Calculated properties

alpha-quartz SiO<sub>2</sub>; CHGNet 0.3.0 (machine-learned potential); total-energy difference E − E_P3121: 0.02 meV per atom
ZrO<sub>2</sub> (No. 61); MACE-MPA-0 (machine-learned potential); total-energy difference E − E_P3121: -287.9 meV per atom